[DFT (r2SCAN)] BPH [P6_3mc, No. 186]: average volume per atom = 12 Å³ per atom
[DFT-LDA] Be7Pd16Ti6 [Fm-3m, No. 225]: average volume per atom = 13 Å³ per atom
[DFT (r2SCAN)] Ru2BaO6 [P-31m, No. 162]: average volume per atom = 15 Å³ per atom
[DFT (r2SCAN)] La2GeSi [P2_1/m, No. 11]: average volume per atom = 26 Å³ per atom